| Crystal | Symmetry | Case | Method | Remark | Result |
|---|---|---|---|---|---|
| tetragonal lead(II) titanate | P4mm | As at the Pb position | r2SCAN with HSE06 band edges | such peaks were too low in GaN; this method missed its lab check on levels | PL band maximum ħω_max for radiative capture of a VBM hole in charge state 0 2.22 eV |
| amorphous SiO2 with 4.1 Si-CH3 per nm² | - | surface O atom (bonded to Si, and to Ga of the adsorbate; 0.5 Å below the adsorbate-free surface's top heavy atom) beside reacted GaMe3 (split into C2H6Ga (on O) and CH3 (on Si)), coverage 0.69 per nm² | HSE06 ΔSCF on r2SCAN+rVV10 geometries | its lab check passed, but had no case like this; one small patch, and a learned potential made the glass; other products may be lower | O 1s XPS binding energy referred to the vacuum level of the surface before adsorption and calibrated to a single measured peak 535.92 eV; ΔE_B(O 1s) relative to the substrate line -1.36 eV |
| 2-atom Co cluster on clean W₂N(001) in the tetragonal β-Mo₂N structure type | - | lowest-energy structure found, surface reactions included | DFT-PBEsol | the same calculation in r2SCAN+rVV10 missed its lab check; it reacts with the surface, and a lower structure may well be missing; the surface is metastable, as it has a lower form | energy released per atom when isolated adatoms aggregate into the cluster (positive if exothermic) -0.11 eV; ΔE per atom relative to bulk metal -0.06 eV; E_b/n relative to isolated gas-phase atoms (positive = bound) 5.88 eV |
| amorphous Ga-Zn oxide (Ga:Zn = 1:2) | - | Ga atom (bonded to 4 O; 3.85 Å from the defect) at an O vacancy holding two H (charge 0; as two H on metals; the missing O was bonded to 1 Ga and 3 Zn; nearest metals Zn at 1.6 Å, Ga at 1.9 Å, Zn at 1.9 Å, Zn at 3.0 Å and Zn at 3.2 Å) | DFT (r2SCAN) | such values missed their lab check; a learned potential made the glass | ⁷¹Ga quadrupolar coupling constant C_Q 12.7 MHz; quadrupolar asymmetry parameter η_Q 0.36 |
| silicon (100)-(2×1) surface with one OH group and one hydrogen atom per dimer and the groups lined up on one side of the row | - | band of the antisymmetric C-H stretch of CH3 bonded to N (the higher in wavenumber of 2 such; 2 modes per cell) at the reacting site after the step O-H* + Hf(NEtMe)4 → O-Hf(NEtMe)3* + HNEtMe, lateral cell size 1.2 nm² | r2SCAN+rVV10 | the product may have lower forms | ω_harm (lowest mode of the band) 3040 cm^-1; harmonic vibrational frequency of the band's highest mode 3072 cm^-1; harmonic wavenumber for polarization perpendicular to the surface 3066 cm^-1; harmonic wavenumber ν̃ probed by an in-plane electric field 3051 cm^-1 |
| amorphous In-Ga-Zn oxide (In:Ga:Zn = 1:1:2) | - | In atom (neighbours O at 2.04, 2.06, 2.09, 2.21 and 2.42 Å; nearest metal Zn at 3.10 Å; 2.66 Å from the defect) at interstitial H (charge 0; as H on metal; nearest metals Zn at 1.7 Å, Zn at 2.3 Å, In at 2.7 Å, Ga at 2.7 Å and Zn at 3.0 Å) | LAK on r2SCAN geometries | a learned potential made the glass; the isotropic part lacks core polarization; this form is never the stable one in HSE06 | ¹¹⁵In isotropic hyperfine coupling constant -82.6 MHz; smallest-magnitude principal value of the ¹¹⁵In hyperfine tensor -80.7 MHz; principal hyperfine parameter A_ii of ¹¹⁵In (second largest in magnitude) -82.9 MHz; largest-magnitude eigenvalue of the In-115 hyperfine matrix -84.1 MHz |
| amorphous HfO₂ with 6.7 OH/nm² | - | reaction O-H* + Ru(PhEt)(Et-chd) → O-Ru(Et-chd)(PhEt·H)* (Ru(PhEt)(Et-chd) = (1-ethyl-1,4-cyclohexadiene)(ethylbenzene)ruthenium), A = 1.19 nm², P = 10 Pa | transition-state theory on r2SCAN+rVV10 | this method missed its lab check on sticking probabilities; a lower path may exist; crowded by its periodic images; one patch of a glass that a learned potential made; with estimated vibrations | lg(A/s⁻¹) for the forward reaction of the adsorbed reactant, T = 250 °C 12.2; log k (base 10, k in s⁻¹) for the surface reaction from the adsorbed state at 250 °C -6.2 |
| O interstitial in low-density amorphous InGaZnO₄ (4.75 g/cm³) | - | charge 0, as a peroxide ion, with O bonded to Ga at 1.90 Å, In at 2.28 Å, and O bonded to Zn at 2.15 Å, In at 2.25 Å, In at 2.26 Å | DFT (r2SCAN) | a learned potential made the glass | d(O–O) 1.505 Å; highest harmonic frequency from a partial Hessian of the defect atoms only 866 cm^-1; mean q_Bader of that O -0.73 e |
| bare C54-TiSi₂(001) slab | - | reaction [C4H7O]* + Ru(tmm)(CO)3 → [C4H7O]Ru(tmm)(CO)2* + CO (Ru(tmm)(CO)3 = tricarbonyl(trimethylenemethane)ruthenium) at a full inhibitor layer of butanal (bound by butanal → C4H7O* + H*; 3.8 per nm²), less one molecule per cell,, lateral cell area: 1.57 nm² | r2SCAN+rVV10 | not checked against measurements; the slab has a lower form | ΔE, separated reactants → separated products 1.30 eV |
| Sc-Cd compound ScCd₃ | P6₃/mmc | r²SCAN geometry | LAK + Boltzmann transport with a constant relaxation time | the same calculation in r2SCAN missed its lab check on Hall coefficients for a constant mean free path; the mean Hall coefficient's sign depends on the scattering that is assumed | normal Hall coefficient at 295 K (low field along a, negative for n-type conduction) -0.717 ×10⁻¹⁰ m³/C; low-field ordinary Hall coefficient R_H at 295 K for B ∥ c 0.534 ×10⁻¹⁰ m³/C; ordinary ⟨R_H⟩ (295 K, B → 0, orientation average) -0.300 ×10⁻¹⁰ m³/C |
| pair of neutral Ca and Xe atoms in vacuum | - | spin treatment: unrestricted, state: lowest found | scalar-relativistic PBE0 | unlike r2SCAN's | difference between the numbers of majority- and minority-spin electrons at 1.2 Å 2; difference between the numbers of majority- and minority-spin electrons at 1.3 Å 2 |
| pair of neutral Na and Zr atoms in vacuum | - | lowest electronic state found, relative to the separated-atom limit | scalar-relativistic CCSD(T) | not checked against measurements | V(r = 0.3 Å) 3397.2 eV; V(r = 0.35 Å) 2318.6 eV; V(r = 0.4 Å) 1651.3 eV; V(r = 0.45 Å) 1216.6 eV; V(r = 0.5 Å) 912.0 eV; V(r = 0.6 Å) 512.4 eV |